Calculated properties

| Crystal | Space group | Case | Method | Remark | ν at 50% cumulative κL [THz] | Phonon mean free path at 50% cumulative thermal conductivity [nm] |
|---|---|---|---|---|---|---|
| 3C-SiC | F-43m | Ru on C's site, neutral, 1e20 defects/cm³, 300 K, relaxation-time approximation | HSE06 (partly with r2SCAN force constants) + T-matrix and Boltzmann transport | the same calculation in r2SCAN missed its lab check; may not be converged in the phonon mesh; from a small supercell, whose images affect the defect strongly | 4.5 | 260 |